Simulation summary

When F(i)-As(N) in wurtzite GaN (charge 0, spin 1/2, about Cs symmetry, nucleus: Ga with 3 N at 1.90 to 1.92 Å and 1 As at 2.31 Å, 2.31 Å from the atom with the most spin) is calculated with DFT-HSE06 (remark: this charge is never the stable one), the CQ(⁶⁹Ga) is 40.7 MHz, the η_EFG is 0.20, the Voronoi spin population of the atom is 0.125 electrons, the s-orbital spin population in the atom's PAW sphere is 0.006 electrons, the site-projected net spin of p character (PAW sphere) is 0.076 electrons and the atomic d spin population ρd (PAW sphere) is 0.020 electrons.